Computed values

r2SCAN+rVV10 predicts that monoclinic Ru2Cl3F5 (C2) has a formation energy per atom of -1.4 eV/atom.

r²SCAN gives EuScNbB6 (P6mm) a formation energy per atom of -0.7 eV/atom.

r²SCAN predicts that AgYSe2 (P212121) has a formation energy per atom of -1.4 eV/atom.

r²SCAN gives monoclinic TiZrSe2 (P21/m) a formation energy per atom of -1.4 eV/atom.

PBE gives CrSbSe (P213) a formation energy per atom of -0.2 eV/atom.

r2SCAN+rVV10 gives monoclinic Al2CsCl7 (C2) a formation energy per atom of -2.0 eV/atom.

HSE06 gives AgO (P42/mmc) a formation energy per atom of 0.2 eV/atom. Measurements on Ag2O2 (P21/c) find a formation enthalpy of -5.8 kcal/mol (298 K).

PBE predicts that LiSrGdTe3 (Cmcm) has a formation energy per atom of -1.4 eV/atom.

r²SCAN predicts that FeAl(PO4)2 (C2) has a formation energy per atom of -2.5 eV/atom.

PBE predicts that ScHfTaO6 (Cc) has a formation energy per atom of -3.3 eV/atom.

HSE06 gives cubic Cs2GeI6 (Fm-3m) a formation energy per atom of -0.9 eV/atom.

r²SCAN gives Sc3BeAl3Si2 (P-62m) a formation energy per atom of -0.6 eV/atom.